{"formula": "cadmium tin nitride", "sg": "R-3m", "xc": "MACE-MPA-0 (machine-learned potential)", "enthalpy of formation [eV per atom]": 0.35}
{"formula": "HfZrO", "sg": "P3m1", "xc": "DFT (LDA)", "enthalpy of formation [eV per atom]": -2.03}
{"formula": "ZrV5Ga2N2", "sg": "Amm2", "xc": "DFT-r2SCAN", "enthalpy of formation [eV per atom]": -0.78}
{"formula": "Y4Zr4PbSb3", "sg": "I4mm", "xc": "PET-MAD-S 1.6 (machine-learned potential)", "enthalpy of formation [eV per atom]": -0.87}
{"formula": "Ba2PbSrO4", "sg": "Cmmm", "xc": "DFT (LDA)", "enthalpy of formation [eV per atom]": -2.54}
{"formula": "ordered Ti0.5Zr0.5Se0.5Te1.5", "sg": "P3m1", "xc": "DFT-r2SCAN", "remark": "doubtful: it includes the strain energy of another functional's geometry", "enthalpy of formation [eV per atom]": -0.95}
{"formula": "Sb4O4SeS", "sg": "Pm", "xc": "r2SCAN+D3(BJ)", "enthalpy of formation [eV per atom]": -0.94}
{"formula": "stannite Cu2CdSiTe4", "xc": "LAK", "remark": "doubtful: it includes the strain energy of another functional's geometry", "enthalpy of formation [eV per atom]": -0.24}
{"formula": "ordered AlTe0.25S0.75", "sg": "Cm", "xc": "HSE06+D3(BJ)", "enthalpy of formation [eV per atom]": -0.83}
{"formula": "ordered Nb2Si0.5Ge0.5C", "sg": "P-6m2", "xc": "DFT-r2SCAN", "enthalpy of formation [eV per atom]": -0.63}
{"formula": "W3Rh5", "sg": "Amm2", "xc": "rVV10", "enthalpy of formation [eV per atom]": -0.18}
{"formula": "Mg4Hg2Te5S", "sg": "P1", "xc": "DFT-PBEsol", "enthalpy of formation [eV per atom]": -0.63}
{"formula": "Zr2Ta2Au", "sg": "I4/mmm", "xc": "TM", "remark": "doubtful: it includes the strain energy of another functional's geometry", "enthalpy of formation [eV per atom]": -0.19}
{"formula": "costibite cobalt antimony sulfide", "sg": "Pmn2_1", "xc": "DFT-HSE06", "remark": "doubtful: it includes the strain energy of another functional's geometry", "enthalpy of formation [eV per atom]": -0.37}
{"formula": "MgTa3B8", "sg": "P6/mmm", "xc": "DFT-r2SCAN", "enthalpy of formation [eV per atom]": -0.60}
{"formula": "Zr2Au3Ag", "sg": "P4mm", "xc": "DFT (LDA)", "remark": "doubtful: it includes the strain energy of another functional's geometry", "enthalpy of formation [eV per atom]": -0.53}